{"formula": "amorphous multicomponent oxide with In, Ga and Zn cations in a mole ratio of 2:1:3", "case": "O atom (bonded to 1 In, 2 Ga and 1 Zn at 1.93 to 2.18 Å), defect-free, melt-quenched sample 4", "xc": "HSE06 on r²SCAN geometries", "remark": "such values missed their lab check; a learned potential made the glass", "nuclear quadrupole coupling constant C_Q of ¹⁷O [MHz]": -2.23}
{"formula": "amorphous multicomponent oxide with In, Ga and Zn cations in a mole ratio of 3:2:1", "case": "O atom (bonded to 1 In and 2 Ga; 2.81 Å from the defect) at an O vacancy with one H 2.8 Å away (charge -1; as H on metal; the missing O was bonded to 4 In; the metals nearest to the vacant site are In at 1.7 Å, In at 2.0 Å, In at 2.2 Å, In at 2.4 Å and Ga at 3.4 Å)", "xc": "LAK on r²SCAN geometries", "remark": "such values missed their lab check; a learned potential made the glass; it may ionize in a larger cell; metals trap two of the electrons, and in HSE06 such forms are almost never as stable as charge +1", "nuclear quadrupole coupling constant C_Q of ¹⁷O [MHz]": 4.56}
{"formula": "amorphous In-Ga-O with In:Ga = 1:2", "case": "O atom (bonded to 2 In and 2 Ga at 1.83 to 2.33 Å), defect-free, melt-quenched sample 3", "xc": "r2SCAN", "remark": "such values missed their lab check; a learned potential made the glass", "nuclear quadrupole coupling constant C_Q of ¹⁷O [MHz]": -2.30, "quadrupole asymmetry parameter η": 0.88}
{"formula": "amorphous Ga-Zn-O with Ga:Zn = 1:1", "case": "O atom (bonded to 1 Ga and 3 Zn at 1.86 to 2.08 Å), defect-free, melt-quenched sample 6", "xc": "r2SCAN", "remark": "such values missed their lab check; a learned potential made the glass", "nuclear quadrupole coupling constant C_Q of ¹⁷O [MHz]": -2.05, "quadrupole asymmetry parameter η": 0.31}
{"formula": "amorphous In-Ga-O with In:Ga = 1:1", "case": "O atom (bonded to 2 In and 2 Ga at 1.87 to 2.23 Å), defect-free, melt-quenched sample 6", "xc": "HSE06 on r²SCAN geometries", "remark": "such values missed their lab check; a learned potential made the glass", "nuclear quadrupole coupling constant C_Q of ¹⁷O [MHz]": 2.47}
{"formula": "amorphous In-Zn-O with In:Zn = 2:1", "case": "O atom (bonded to 2 In and 2 Zn; 3.12 Å from the defect) at an O vacancy holding one H (charge -1; as H on metal; the missing O was bonded to 3 In; nearest metals In at 1.8 Å, In at 2.0 Å, In at 3.0 Å, In at 3.5 Å and Zn at 3.5 Å)", "xc": "LAK on r²SCAN geometries", "remark": "such values missed their lab check; a learned potential made the glass; it may ionize in a larger cell; metals trap two of the electrons, and in HSE06 such forms are almost never as stable as charge +1; includes a lasting rearrangement of the glass", "nuclear quadrupole coupling constant C_Q of ¹⁷O [MHz]": 1.98}
{"formula": "amorphous multicomponent oxide with In, Ga and Zn cations in a mole ratio of 2:3:1", "case": "O atom (neighbours Ga at 1.87 Å (which has 4 O), Zn at 2.06 Å (5 O), In at 2.15 Å (4 O), Zn at 2.34 Å (3 O); 2.36 Å from the defect) at an O vacancy with one H 2.9 Å away (charge -1; as H on metal; the missing O was bonded to 2 In and 2 Ga; the metals nearest to the vacant site are Zn at 0.9 Å, In at 2.2 Å, In at 2.4 Å, Ga at 2.6 Å and Zn at 3.4 Å)", "xc": "r2SCAN", "remark": "such values missed their lab check; a learned potential made the glass; metals trap two of the electrons, and in HSE06 such forms are almost never as stable as charge +1", "nuclear quadrupole coupling constant C_Q of ¹⁷O [MHz]": 3.69, "quadrupole asymmetry parameter η": 0.58}
{"formula": "amorphous multicomponent oxide with In, Ga and Zn cations in a mole ratio of 3:1:1", "case": "O atom (bonded to 4 In; 3.49 Å from the defect) at an O vacancy (charge +2; the missing O was bonded to 2 In and 2 Zn; nearest metals Zn at 2.2 Å, In at 2.5 Å, Zn at 2.6 Å, In at 2.7 Å and Zn at 3.6 Å)", "xc": "r2SCAN", "remark": "such values missed their lab check; a learned potential made the glass", "nuclear quadrupole coupling constant C_Q of ¹⁷O [MHz]": 3.52, "quadrupole asymmetry parameter η": 0.72}
{"formula": "amorphous In-Ga-Zn oxide (In:Ga:Zn = 2:1:2)", "case": "O atom (bonded to 3 In at 2.07 to 2.09 Å), defect-free, quenched sample 5", "xc": "r2SCAN", "remark": "such values missed their lab check; a learned potential made the glass", "nuclear quadrupole coupling constant C_Q of ¹⁷O [MHz]": 3.27, "quadrupole asymmetry parameter η": 0.53}
{"formula": "amorphous In-Ga-O with In:Ga = 1:5", "case": "O atom (bonded to 2 Ga; 1.54 Å from the defect) at interstitial H (charge +1; as a hydroxyl; nearest metals Ga at 2.4 Å, Ga at 2.5 Å, In at 2.5 Å, Ga at 2.7 Å and Ga at 3.3 Å)", "xc": "r2SCAN", "remark": "such values missed their lab check; a learned potential made the glass", "nuclear quadrupole coupling constant C_Q of ¹⁷O [MHz]": -4.96, "quadrupole asymmetry parameter η": 0.34}
{"formula": "amorphous In-Zn oxide (In:Zn = 5:1)", "case": "O atom (bonded to 5 In; to 4 In without the defect; 3.98 Å from the defect) at an O vacancy (charge 0; the missing O was bonded to 2 In and 1 Zn; nearest metals Zn at 1.7 Å, In at 2.1 Å, In at 2.5 Å, Zn at 2.7 Å and In at 3.0 Å)", "xc": "r2SCAN", "remark": "such values missed their lab check; a learned potential made the glass; it may ionize in a larger cell", "nuclear quadrupole coupling constant C_Q of ¹⁷O [MHz]": -3.13, "quadrupole asymmetry parameter η": 0.42}
{"formula": "amorphous In-Ga-Zn oxide (In:Ga:Zn = 1:4:1)", "case": "O atom (bonded to 1 In, 1 Ga and 1 Zn; 3.33 Å from the defect) at interstitial H (charge -1; as H on metal; nearest metals In at 1.9 Å, Ga at 1.9 Å, Zn at 2.6 Å, Ga at 2.8 Å and Zn at 3.1 Å)", "xc": "r2SCAN", "remark": "such values missed their lab check; a learned potential made the glass; usually not the lowest form at this charge; includes a lasting rearrangement of the glass", "nuclear quadrupole coupling constant C_Q of ¹⁷O [MHz]": 5.21, "quadrupole asymmetry parameter η": 0.49}